Simulation summary

With DFT-r2SCAN, we obtain for interstitial N segregated to the (103)[010] STGB of C11b-structured MoSi2 (0.99 nm² per solute atom) (remark: not checked against measurements) a segregation energy from an interstitial site in bulk MoSi2 (negative if bound) (most stable site) of -1.38 eV.